With PBEsol, we obtain for D022 niobium trialuminide (space group I4/mmm, No. 139) (remark: without LO-TO splitting) a highest zone-center phonon frequency of 360 cm⁻¹.

Calculations on CdHgS2 (space group P-4m2) (+2.25% shear strain between [110] and [001]) with PBEsol yield a lowest optical phonon at the zone centre (negative if imaginary) of 34.23 cm⁻¹.